r2SCAN+rVV10 gives PaSn₄S₇ in Cm a states at Fermi level with spin-orbit coupling of 0.41 per eV per atom.
r²SCAN predicts that Co2Si3 in P-3m1 has a unscreened plasma energy of free electrons of 3.24 eV, a least unscreened plasma energy over polarisations of 3.10 eV, a lowest plasmon of 22.04 eV, a sunlight absorbed by an opaque piece of 54 %, a daylight through a 10 nm film of 27 % and a width of hyperbolic range of 0.00 eV.